Calculated properties

HoNaO₈SeW in I4̄, tetragonal / r2SCAN meta-GGA / nearest-neighbour bond length d(Se–O): 1.65 Å / nearest-neighbour bond length d(W–O): 1.79 Å / nearest-neighbour bond length d(Ho–O): 2.31 Å / nearest-neighbour bond length d(Na–O): 2.45 Å
HgK₄O₁₂Pu₃ in P1̄, triclinic / r2SCAN+U / nearest-neighbour bond length d(Pu–O): 1.89 Å / nearest-neighbour bond length d(Hg–O): 2.24 Å / nearest-neighbour bond length d(K–O): 2.91 Å
GaSm in Cmcm, orthorhombic / r2SCAN meta-GGA / minimum Ga–Ga interatomic distance: 2.61 Å / nearest-neighbour bond length d(Sm–Ga): 3.12 Å
FrHTe in Amm2, orthorhombic / r2SCAN+rVV10 / minimum H–H interatomic distance: 0.75 Å / minimum Te–Te interatomic distance: 2.81 Å / nearest-neighbour bond length d(Fr–H): 3.30 Å
AgBa₂Si₃ in Fddd, orthorhombic / r2SCAN meta-GGA / minimum Si–Si interatomic distance: 2.38 Å / nearest-neighbour bond length d(Ag–Si): 2.59 Å / nearest-neighbour bond length d(Ba–Si): 3.39 Å
SrLa8Ir5 in C2/m / r2SCAN meta-GGA / nearest-neighbour bond length d(La–Ir): 2.83 Å / nearest-neighbour bond length d(Sr–La): 4.27 Å
AsCa₄NSe in I4mm, tetragonal / r2SCAN meta-GGA / nearest-neighbour bond length d(Ca–N): 2.33 Å / nearest-neighbour bond length d(Ca–Se): 2.95 Å / nearest-neighbour bond length d(Ca–As): 2.96 Å
ordered Cs₀.₅Rb₀.₅TlI₄ in I4̄, tetragonal / r2SCAN+rVV10 / nearest-neighbour bond length d(Tl–I): 2.81 Å / nearest-neighbour bond length d(Rb–I): 3.70 Å / nearest-neighbour bond length d(Cs–I): 3.78 Å
C13H15ClN2O in P21 / r2SCAN+rVV10 / nearest-neighbour bond length d(H–O): 1.01 Å / nearest-neighbour bond length d(H–N): 1.02 Å / nearest-neighbour bond length d(C–H): 1.08 Å / nearest-neighbour bond length d(C–N): 1.32 Å / minimum C–C interatomic distance: 1.37 Å / nearest-neighbour bond length d(C–Cl): 1.73 Å
Cu₈Rh in I4/mmm, tetragonal / r2SCAN meta-GGA / minimum Cu–Cu interatomic distance: 2.50 Å / nearest-neighbour bond length d(Rh–Cu): 2.56 Å
Cu₂LuO₂Se₂Tm in P4mm, tetragonal / r2SCAN meta-GGA / nearest-neighbour bond length d(Lu–O): 2.19 Å / nearest-neighbour bond length d(Tm–O): 2.19 Å / nearest-neighbour bond length d(Cu–Se): 2.50 Å
Ag₂Al₉Y₃ in Immm, orthorhombic / r2SCAN meta-GGA / nearest-neighbour bond length d(Ag–Al): 2.58 Å / minimum Al–Al interatomic distance: 2.58 Å / nearest-neighbour bond length d(Y–Al): 3.12 Å